Simulation summary

- InGaAs$_2$ (P3m1, No. 156): GGA-PBEsol lowest optical phonon at the zone centre (negative if imaginary) 44.09 cm⁻¹, mean lattice thermal conductivity at 300 K 14.72 W/(m K), lattice thermal conductivity across the c axis at 300 K 15.38 W/(m K), lattice thermal conductivity along the c axis at 300 K 13.40 W/(m K), mean lattice thermal conductivity at 300 K with a single isotope of each element 14.81 W/(m K) [expt.: In0.5Ga0.5As (alloy, F-43m): thermal conductivity 0.05 W/(cm K) (polycrystal, lattice part, minimum of the alloy series)]
- In$_2$SbSe (P4/mmm, No. 123), on the lattice of In2SbTe: GGA-PBEsol lowest optical phonon at the zone centre (negative if imaginary) -37.42 cm⁻¹
- ScNbAl$_4$ (F$\bar{4}$3m, No. 216): PET-OMat-S (machine-learned potential) lowest optical phonon at the zone centre (negative if imaginary) 141.1 cm⁻¹
- Al$_4$PAsSb$_2$ (P$\bar{4}$m2, No. 115): r²SCAN lowest optical phonon at the zone centre (negative if imaginary) 65.62 cm⁻¹
- Cu$_2$Ga$_3$ (P$\bar{3}$m1, No. 164), on the lattice of Cu2Al3: r²SCAN lowest optical phonon at the zone centre (negative if imaginary) 93.33 cm⁻¹
- Cu₂ScLa (P4/mmm), in the unit cell of LaScZn₂: HSE lowest optical phonon at the zone centre (negative if imaginary) 62.75 cm⁻¹
- ZnGa$_4$P$_4$S (R3m, No. 160), +0.5% biaxial strain in the (11-20) plane: GGA-PBEsol lowest optical phonon at the zone centre (negative if imaginary) 54.67 cm⁻¹, mean electronic relative permittivity 9.745, long-wavelength refractive index (mean over directions) 3.122
- 1T-stannic selenide, +1.12% shear strain between [11-20] and [0001]: LDA lowest optical phonon at the zone centre (negative if imaginary) 126.6 cm⁻¹
- SnPAsO$_6$ (P312, No. 149), on the lattice of SnVAsO6: r²SCAN lowest optical phonon at the zone centre (negative if imaginary) 92.66 cm⁻¹
- Sc$_4$PtAg$_3$ (P4/mmm, No. 123): HSE lowest optical phonon at the zone centre (negative if imaginary) 56.42 cm⁻¹
- BaSrAs2 (P-6m2): SevenNet-0 (machine-learned potential) lowest optical phonon at the zone centre (negative if imaginary) 74.71 cm⁻¹
- zinc-blende magnesium selenide, +2.25% biaxial strain in the (111) plane: HSE lowest optical phonon at the zone centre (negative if imaginary) 258.5 cm⁻¹